Simulation summary

r2SCAN predicts that Al3Ga8La3 (Immm) has a ratio of absorption cross-section to particle volume for a small sphere suspended in water at wavelengths of 400 to 700 nm of 11 μm²/μm³ and a ratio of absorption cross-section to particle volume for a small sphere suspended in water at wavelengths of 700 to 1350 nm of 3.3 μm²/μm³.

r2SCAN gives Au2IrSc5 (Pbam) a ratio of absorption cross-section to particle volume for a small sphere suspended in water at wavelengths of 400 to 700 nm of 17 μm²/μm³ and a ratio of absorption cross-section to particle volume for a small sphere suspended in water at wavelengths of 700 to 1350 nm of 5.9 μm²/μm³.